DFT results

According to LAK on r2SCAN geometries, a Ga atom (bonded to 5 O; 3.77 Å from the defect) at an O vacancy holding two H (charge +2; as one H on metal and a hydroxyl; the missing O was bonded to 3 Zn; nearest metals Zn at 1.8 Å, Zn at 2.2 Å, Zn at 2.5 Å, Zn at 3.2 Å and In at 3.7 Å) in amorphous InGaZnO₄ cooled from the melt at 270 K/ps (remark: such values missed their lab check; a learned potential made the glass) has a quadrupole coupling C_Q of ⁷¹Ga of -27.5 MHz.